With r²SCAN+rVV10, we obtain for the etch step (*NH)(*O)SiF2 + HF(g) + HF(g) → (*NH)SiF3 + *OH + HF(g) (HF breaking the Si-O back bond, with a second HF as the proton's relay; once the site has reacted with 1 HF) on a-Si2N2O slab carrying 1.7 NH2, 3.4 OH and 3.4 NH per nm² of surface (the Si atom with initial neighbours F 1.58 Å, F 1.60 Å, O 1.62 Å, N 1.68 Å, cleaving its 1.62 Å bond, 1.18 nm² slab cell) (remark: a proton is already shared or passed in the adsorbed state; one patch of a glass that a learned potential made; one site of one small amorphous model; the surface is metastable, as it has a lower form) a zero-point vibrational energy (ZPVE) correction to the coadsorption energy of the two unreacted molecules of 0.21 eV.

With r²SCAN on r²SCAN+rVV10 geometries, we obtain for an O atom (in C3H7O; bonded to C, and to Hf of the surface) of the adsorbed product of the step Ti(OiPr)4 → Ti(OiPr)3* + OiPr* on bare monoclinic-phase HfO2 (-111) substrate (adsorbed at a surface density of 0.76 × 10¹⁴ per cm²) (remark: the product may have lower forms) a ground-state Bader charge of O of -1.23 e, a Bader charge on O in the core-hole state, including the charge of the hole of -0.73 e and an increase in the adsorbate's Bader electron population with the core hole (an overestimate of the charge transfer) of 0.23.

With r2SCAN, we obtain for an In atom (bonded to 5 O; 3.46 Å from the defect) at interstitial H (charge -1; as H on metal; nearest metals Ga at 1.6 Å, Zn at 2.7 Å, Ga at 3.1 Å, Ga at 3.2 Å and Zn at 3.3 Å) in In-Ga-Zn oxide (amorphous, 1:4:1 metal atomic ratio) (remark: not checked against measurements; a learned potential made the glass; usually not the lowest form at this charge; without the cell's charged background, about 0.2 eV higher per unit of positive charge; with the core hole its sign may differ) an initial-state In 1s core-level binding energy shift relative to the In average in the defect-free film of 0.35 eV and an initial-state chemical shift of the In 1s XPS binding energy from the same atom's defect-free value of -0.03 eV.

Calculations on the protonolysis reaction Nb(NH2)2F3(g) + NH3(g) → Nb(NH2)3F2(g) + HF(g) with CCSD(T)//ωB97X-D3(BJ) (remark: the same calculation in ωB97M-V missed its lab check on transition metals' reaction enthalpies) yield a ΔHr(T = 298 K) of 81.1 kJ/mol.

With DD-PBE0 on HSE06 geometries, we obtain for a Cl-on-O substitution neighboring a H interstitial (Cl_O–H_i) in monoclinic zirconia (P21/c) (charge +1, spin 1/2, on the O site with 3 Zr at a mean 2.09 Å, about C1 symmetry, nucleus: Zr with 6 O at 2.11 to 2.27 Å and 1 Cl at 2.44 Å, with the most spin) (remark: hardly checked against measurements for such a metal; this charge is never the stable one; much of the isotropic part may be the PAW potential's error; the isotropic part is numerically unsure by about 3 MHz; the orbital term is left out, and may be large; the isotropic part lacks core polarization) a ⁹¹Zr isotropic hyperfine coupling constant of 87.8 MHz.

Calculations on an O atom (of a hydroxyl; neighbours Ga at 2.06 Å (which has 5 O), In at 2.24 Å (4 O), In at 2.30 Å (5 O); H at 0.977 Å; 0.98 Å from the defect) at interstitial H (charge -1; as a hydroxyl; nearest metals Ga at 2.6 Å, In at 2.7 Å, In at 2.9 Å, In at 2.9 Å and Ga at 2.9 Å) in amorphous InGaO_x (In/Ga = 1/1) with r2SCAN (remark: such values missed their lab check; a learned potential made the glass; metals trap two of the electrons, and in HSE06 such forms are almost never as stable as charge +1) yield a ¹⁷O quadrupolar coupling constant C_Q of -6.24 MHz and an EFG asymmetry parameter η of 0.18.

With r2SCAN, we obtain for a N-on-Te substitution neighboring a Te vacancy (N_Te–V_Te) in zinc telluride (ZnTe) (charge +1, Cs symmetry, local vibrational mode: the 2nd highest of 6 found about its light atoms) (remark: the structure may be metastable in r2SCAN; further local modes may be missing) a fraction of the mode's kinetic energy localized on the defect's N atom of 0.92, a higher of the kinetic energy distribution (KED) fractions for the 2 zinc atoms 1.99 Å from the defect's nitrogen of 0.04, a lesser of the fractional contributions to the mode kinetic energy from the 2 Zn neighbours 1.99 Å away from the N of the defect of 0.04 and an angle of the mode eigenvector to a ⟨110⟩ axis at the defect's nitrogen atom of 0 degrees.

With PBEsol, we obtain for cobalt (Co) (P63/mmc) (uniaxial strain εzz, z ⊥ (0001), εxx = εyy = εxy = 0) (remark: not checked against measurements; in PBEsol an instability sets in before the peak) a uniaxial-strain ideal strength σ_ideal at the first Cauchy stress maximum of 41.6 GPa, an engineering strain at the peak of the tensile stress–strain curve of 24 % and an ideal strength σ_max normalised to the longitudinal elastic modulus of 0.088.

With PBEsol, we obtain for Nb cluster with 6 atoms on Ta(110) (lowest-lying isomer found, unreacted with the support) (remark: the same calculation in r2SCAN+rVV10 missed its lab check; the program warned about an electronic state) a cluster binding energy per atom with respect to atoms in vacuum (> 0 if bound) of 7.27 eV.

With rev-vdW-DF2, we obtain for one Nb atom adsorbed on clean p(2×2)-reconstructed Si(100) with asymmetric dimers (remark: the same calculation in r2SCAN+rVV10 missed its lab check on metal adatoms) an Eb of the adatom relative to the free atom (negative = bound) of -6.168 eV.

With PBEsol on HSE06 geometries, we obtain for a Co-on-Ti substitution (Co_Ti) in anatase (titanium dioxide) (charge +2, spin 3/2, about C1 symmetry, nucleus: O with 1 Co at 1.85 Å and 2 Ti at 1.97 Å, 1.85 Å from the atom with the most spin) (remark: a lower, rearranged state exists; another electronic state than HSE06's) an isotropic part of the ¹⁷O hyperfine tensor of -2.51 MHz, an electron–nuclear dipolar coupling constant T for ¹⁷O (A∥ = A_iso + 2T) of 3.18 MHz, a ¹⁷O quadrupole coupling constant of -5.22 MHz and a Voronoi atomic spin population ρ of 0.091 electrons.

Calculations on O-vacancy defect near the interface between SiO2 and GaN(1-100) (distance to interface 1 = 5.4 Å, in a-SiO2, Si coordination number 2) with HSE06 (remark: one site in one model; a metastable level; this method missed its lab check) yield an optical (vertical) defect level for charge +1 → 0, referenced to the valence band edge of GaN of 2.21 eV, a lattice relaxation energy following the vertical +1 → 0 transition of 2.07 eV and a ΔQ between the relaxed geometries of charge states +1 and 0 of 2.3 amu^½ Å.